First-principles data

Calculations on La2Pd5Pt3Al6 (#6) with AM05 (remark: doubtful: it includes the strain energy of another functional's geometry) yield a formation energy of -0.90 eV per atom. With LDA, we obtain for W on the Ti site (14-fold site) in Ti3MnRh2 (#123) (1-in-12 replacement) a density of states within about 0.4 eV of the Fermi level of 0.957 states/eV per atom. Calculations on MgZn2S2Se (#44) with SOGGA yield a static dielectric constant of 8.5. Calculations on TlCoF6 (#148) with r²SCAN yield a largest spin moment on one atom of 3.192 μB. Calculations on Se on the As site (site 1 of 3) in Ga7BAs4Sb4 (#38) (1-in-8 replacement) with LDA (remark: doubtful: it includes the strain energy of another functional's geometry) yield a substitution energy of 0.20 eV. Calculations on the (11-20) surface of RbTlS (P3m1) (6.4 Å film) with BLYP+D3 (remark: doubtful: it includes the strain energy of another functional's geometry) yield a surface energy of 0.40 J/m². Calculations on the (001) surface of CoNi2 (Immm) (14.7 Å film) with HISS (remark: doubtful: it includes the strain energy of another functional's geometry) yield a surface energy of 1.48 J/m². Calculations on CoPd4Ni3 (#156) with r²SCAN yield a formation energy of 0.08 eV per atom. In the lab, In0.20Ga0.80N (alloy, P63mc) shows a band gap of 2.4 eV (film, 298 K, n-type, corrected for Fermi energy using interpolated electron mass, resonant Raman scattering). With r²SCAN, we obtain for a neutral Ga vacancy (site 2 of 2) in InGa4N5 (Imm2) (30-atom cell) a calculated widest gap near the Fermi level of 0.318 eV and a calculated gap between filled and empty levels of 0.306 eV. Calculations on Nb5Mo4 (#164) with PET-MAD-S 1.6 (machine-learned potential) yield a lowest optical phonon at the zone centre (negative if imaginary) of 107.5 cm⁻¹. With LDA, we obtain for Zr on the Ti site (next to 1 C and 5 N) in Ti3HfCN3 (#38) (16.7% Zr-doped) a density of states within about 0.4 eV of the Fermi level of 0.353 states/eV per atom. With GGA-PBEsol, we obtain for a BaPt3(10-10) slab (#166) (7.9 Å slab) a work function of 4.08 eV. Calculations on Ti3MoCo2Si3 (Amm2) with r²SCAN yield a density of states within about 0.2 eV of the Fermi level of 0.542 states/eV per atom. Calculations on Cd on the Ta site in 2H-TaS2 (#194) (1-in-8 replacement) with r²SCAN+D3(BJ) yield a substitution energy of 4.10 eV. Calculations on a FeAsSe(110) slab (#14) (11.8 Å slab) with r²SCAN (remark: doubtful) yield a work function of 4.91 eV. With PET-OMAD-S (machine-learned potential), we obtain for Pd2Au5AgHg (#8) a bulk modulus of 154 GPa. Calculations on Si on the Bi site in BiSe2 (#2) (1-in-12 replacement) with PET-OMAD-S+D3(BJ) (machine-learned potential) yield a substitution energy of -0.29 eV. Calculations on Mg2TeS (#8) with HSE06 yield a density of 3.128 g/cm³, a mean distance to the nearest neighbour of 2.546 Å, a lattice constant a of 15.72 Å, a lattice constant b of 4.308 Å, a lattice constant c of 7.408 Å and a β of the conventional cell of 118.2 °. With LDA+U, we obtain for CeTi2O6 (P-31m) a hole mass (harmonic mean over directions) of 2.714 m_e. With SG4, we obtain for La4Ru4SnGeSi2 (#107) a volume of 21.8 Å³ per atom. Calculations on S on the Ge site (next to 4 Sn) in Si5Ge2Sn3 (#44) (1-in-6 replacement) with HSE06 yield a calculated widest gap near the Fermi level of 0.828 eV and a calculated gap between filled and empty levels of 0.828 eV. With HSE06, we obtain for a (10-11) slab of LaCu2P2 (thickness ≈ 12 Å, indices referred to the ordered cell, Gd substituted for the outermost La) a work function of 4.54 eV. With GGA-PBEsol, we obtain for Ra2GeO4 (#139) an elastic Debye temperature of 288.6 K. Calculations on Mg2Zn4SeS4Te (#8) with r²SCANh (remark: doubtful: it includes the strain energy of another functional's geometry) yield an energy of mixing from Mg2Zn4Se5Te and Mg2Zn4S5Te in the Cm structure of -8.128 meV/atom.